At the r²SCAN level, Mn2Sb3 (R-3c) shows a nearest neighbours (Mn–Sb) of 2.67 Å.
At the r²SCAN level, TiZnBi (I4/mmm) shows a site moments (Ti) of 0.23 μB.
According to r²SCAN, the Ba-Ag-Au compound Ba₄Ag₅Au₂ (P2/m) has an interband ε2 (0.5 eV) of 64, an interband ε2 (0.75 eV) of 35, an interband ε2 (1 eV) of 21, an interband ε2 (1.25 eV) of 22, an interband ε2 (1.5 eV) of 19 and an interband ε2 (2 eV) of 11.
At the HSE06 level, CsFeBP₃O₁₁ (Pnma) shows a calculated band gap of 4.15 eV.
According to r²SCAN, Y₃CS₂ (Immm) has a bulk modulus of 104 GPa.
At the r²SCAN level, PdZn (C2/m) shows a states at the Fermi level of 0.26 per eV per atom.
At the r²SCAN level, Sc4SbSe2 (Cmcm) shows an elastic constant (C11) of 129 GPa, an elastic constant (C12) of 60.8 GPa, an elastic constant (C13) of 56.6 GPa, an elastic constant (C22) of 108 GPa, an elastic constant (C23) of 68.5 GPa and an elastic constant (C33) of 123 GPa.
At the r²SCAN level, the Zr-Al compound Zr₃Al (Pmmn) shows an interband ε2 (3 eV) of 17 and an interband ε2 (5 eV) of 7.1.
According to r²SCAN, the lanthanum hafnium niobium nitride LaHfNbN₃ (P2₁/m) has an elastic constant (C11) of 457 GPa, an elastic constant (C12) of 116 GPa, an elastic constant (C13) of 128 GPa, an elastic constant (C22) of 359 GPa, an elastic constant (C23) of 148 GPa and an elastic constant (C33) of 400 GPa.
At the r²SCAN level, PdAu (Pmma) shows a colour CIELAB (L*) of 79, a colour CIELAB (a*) of 2, a colour CIELAB (b*) of 4 and a colour CIELAB (C*) of 4.
According to r²SCAN, the titanium rhodium silicide TiRhSi (P2₁/m) has a permittivity at 633 nm (ε1) of 2.5 and a permittivity at 633 nm (ε2) of 27.
According to r²SCAN, the Sc-Ga-Sn compound Sc₂GaSn₃ (I4₁/amd) has a volume of 22.1 Å³ per atom.
According to r²SCAN+rVV10, In(IO₃)₂(OH)·H₂O (P1̄) has a formation energy of -0.87 eV per atom.
At the r²SCAN+U level, the lanthanum cobalt hafnium oxide La₂CoHfO₆ (P2₁/c) shows a hole mass (at 20° from [101]) of 4.8 m_e, a hole mass (along b) of 9.1 m_e and a hole mass (at 15° from [10−1]) of 22 m_e.
According to r²SCAN, the yttrium tin germanide YSn₂Ge (P4/mmm) has a states at the Fermi level per eV per atom of its element (Y 4d) of 0.45, a states at the Fermi level per eV per atom of its element (Sn 5s) of 0.096, a states at the Fermi level per eV per atom of its element (Sn 5p) of 0.34, a states at the Fermi level per eV per atom of its element (Ge 4s) of 0.071 and a states at the Fermi level per eV per atom of its element (Ge 4p) of 0.47.
At the r²SCAN level, the Y-Zn-Ga compound Y₃ZnGa₂ (P4/mmm) shows a formation energy of -0.58 eV per atom.